Rh4Pd (Immm); r2SCAN; imaginary part of the interband dielectric function at 3 eV 15; imaginary part of the interband dielectric function at 5 eV 3.8
Ag2SrGeSe2S2 (C2); r2SCAN; calculated lowest direct bandgap 0.70 eV
Al4AuPd (P4/mmm); r2SCAN; bulk elastic modulus 118 GPa
BaTl2I4 (Cmmm); r2SCAN+rVV10; electron effective mass m_n* (density of states) 0.38 m0; effective density of states in the conduction band at 300 K 5.9e+18 per cm³; energy separation to the next conduction band 0.62 eV; effective mass of a hole (m*_h) 0.41 m0; density of states effective mass of holes 0.40 m0; N_V (300 K) 6.2e+18 per cm³
Al8Fe3 (C2/c); r2SCAN; logarithmic volume derivative of the magnetic moment 5.16; bulk modulus 113 GPa
C15H17N3O (P-1); r2SCAN+rVV10; mean C Bader volume 9.2 Å3; mean H Bader volume 5.9 Å3; mean O Bader volume 17.3 Å3; mean N Bader volume 14.8 Å3
Au2AgBa8N (Cmmm); r2SCAN; ω_p 1.66 eV; rms Fermi velocity ⟨v_F²⟩^(1/2) 2.30 ×10⁵ m/s; figure of merit ρ_0λ 45.4 ×10⁻¹⁶ Ω m²; ω_p,min 1.54 eV; highest plasma frequency ω_p in any direction 1.83 eV; resistivity × MFP along the best axis 37.3 ×10⁻¹⁶ Ω m²
Al8Pd3La3 (Immm); r2SCAN; PDOS(E_F) of lanthanum 5d orbitals per eV per atom of La 0.78; PDOS(E_F) of lanthanum 4f orbitals per eV per atom of La 0.050; PDOS(E_F) of palladium 4d orbitals per eV per atom of Pd 0.13; PDOS(E_F) of aluminum 3p orbitals per eV per atom of Al 0.23
BiNiMg14 (P-6m2); r2SCAN; Mg–Ni nearest-neighbor distance 2.94 angstrom; nearest-neighbour Mg–Mg distance 2.98 angstrom; Mg–Bi nearest-neighbor distance 3.14 angstrom
IrCa2O4 (I41/acd); r2SCAN; total magnetic moment per atom 0.1 μ_B/atom
Mn4Cr3Se8 (R-3m); r2SCAN; E_f -0.8 eV per atom
SeAtBr (P1); r2SCAN+rVV10; Se–Br nearest-neighbor distance 2.35 angstrom; nearest-neighbour Se–Se distance 2.36 angstrom; Se–At nearest-neighbor distance 2.72 angstrom; At–Br nearest-neighbor distance 2.95 angstrom
Fe5Pd6Cu (Immm); r2SCAN; Pd–Cu nearest-neighbor distance 2.61 angstrom; Fe–Pd nearest-neighbor distance 2.63 angstrom; nearest-neighbour Fe–Fe distance 2.68 angstrom
GaZnCuNi (P4mm); r2SCAN; wavelength of the dip in R(λ) 540 nm; reflectance at the dip 42 %
Fe5Te4 (C2/m); r2SCAN; mean Fe Bader volume 12.0 Å3; mean Te Bader volume 30.4 Å3
Sr3WN3 (Cmcm); r2SCAN; density of states at the Fermi energy including spin-orbit interaction 0.35 per eV per atom
CuFeHf2 (Fm-3m); r2SCAN; density of states at the Fermi energy including spin-orbit interaction 0.60 per eV per atom; cohesive energy per atom with spin-orbit coupling (SOC) 5.26 eV per atom
La2MgRuO6 (R-3); r2SCAN; E above hull 7 meV/atom; energy of cohesion 6.16 eV per atom; mass density 6.77 g cm⁻³
Pt2Ir2La2P3 (I-4m2); r2SCAN; principal EFG component V_zz at the La site 4.01 ×10²¹ V/m²; La quadrupolar asymmetry parameter η_Q 0.46; modulus of the lanthanum nuclear quadrupole coupling e²Qq/h 20.0 MHz; highest zero-field quadrupole resonance frequency of the La nuclei 4.18 MHz
Sn8In3Ba3 (Immm), 119Sn Mössbauer spectrum; r2SCAN; mean isomer shift δ with respect to CaSnO3 or SnO2 2.54 mm/s
triclinic Na4P4O12·4H2O; r2SCAN; calculated E_g 6.0 eV
Ru5Zr2HfSi2 (P4/mbm); r2SCAN; unscreened Drude plasma frequency ħω_p 1.53 eV; minimum Drude plasma frequency over polarization directions 1.24 eV; position of the lowest plasmon resonance 20.79 eV; solar absorptance α_s (opaque) 48 %; fraction of daylight transmitted by a 10-nm-thick film 18 %; bandwidth of hyperbolic dispersion 0.00 eV
NbAg6F12 (R-3); HSE06; largest unsigned sphere-projected magnetic moment among silver sites 0.11 μ_B
UCa2Rb3O6 (C2/m); HSE06; calculated lowest direct bandgap 3.96 eV